How well do first-principles methods describe Ca3Ti2O7 (Cmc21)?

Density
- calculated, HSE: 3.83 g/cm³
- calculated, HSEsol: 3.93 g/cm³
- calculated, HSE06+D3: 3.94 g/cm³
- calculated, r²SCAN+rVV10: 3.84 g/cm³
- calculated, r²SCAN: 3.81 g/cm³
- calculated, r²SCANh: 3.84 g/cm³
- calculated, PBE0: 3.83 g/cm³
- calculated, GGA-PBEsol: 3.86 g/cm³
- expt.: 3.75 g/cm³ (annealed at 1200 C)

Static dielectric constant
- calculated, HSEsol: 60.9
- calculated, r²SCANh: 71.1
- calculated, r²SCAN: 72
- expt.: 46 (ceramic, at 2.69 GHz)

Formation energy
- calculated, GGA-PBEsol: -3.209 eV/atom
- calculated, r²SCANh: -3.423 eV/atom
- calculated, r²SCAN: -3.401 eV/atom
- calculated, r²SCAN+rVV10: -3.463 eV/atom
- calculated, HSEsol: -3.331 eV/atom
- calculated, PBE0: -3.248 eV/atom
- calculated, HSE: -3.225 eV/atom
- calculated, HSE06+D3: -3.332 eV/atom
- expt.: -3950.5 kJ/mol, or -3.412 eV/atom (formation enthalpy, 298 K)
- expt.: -4004 kJ/mol, or -3.4582 eV/atom (formation enthalpy, 298 K)